| crystal | space group | method | enthalpy of formation [eV/atom] |
|---|---|---|---|
| Na<sub>2</sub>Zr<sub>8</sub>N<sub>9</sub> | R-3m | r2SCAN+rVV10 | -1.78 |
| Pt<sub>3</sub>AgSn<sub>4</sub> | P-3m1 | r²SCAN | -0.42 |